compound	symmetry	theory	Reuss-averaged bulk modulus at 300 K (PBEsol) [GPa]
CsCd3ScS5	R3m	PBEsol, Reuss's bound at 300 K	52
BeCN2	I-4m2	PBEsol, Reuss's bound at 300 K	103
LiCo(CO3)2	P-31c	PBEsol, Reuss's bound at 300 K	70
Ca3Gd2Nb5N10	R-3m	PBEsol, Reuss's bound at 300 K	208.2
AgBS2	I-42d	PBEsol, Reuss's bound at 300 K	99
EuRhH3	Pm-3m	PBEsol, Reuss's bound at 300 K	106
wolframite-type gallium niobate	-	PBEsol, Reuss's bound at 300 K	196
NbNi2Be3	P6/mmm	PBEsol, Reuss's bound at 300 K	182.2
MoMnP	P-62m	PBEsol, Reuss's bound at 300 K	279.4
CuAlPN3	C2221	PBEsol, Reuss's bound at 300 K	210.6
CASN (CaAlSiN3)	Cc	PBEsol, Reuss's bound at 300 K	169
Co2BeSi	Fm-3m	PBEsol, Reuss's bound at 300 K	235
ScNiB4	Cmmm	PBEsol, Reuss's bound at 300 K	210.9
LiRhGe	P4/nmm	PBEsol, Reuss's bound at 300 K	57
MAX-phase V2GaC	-	PBEsol, Reuss's bound at 300 K	184
RbNa2HoBr6	C2	PBEsol, Reuss's bound at 300 K	7.9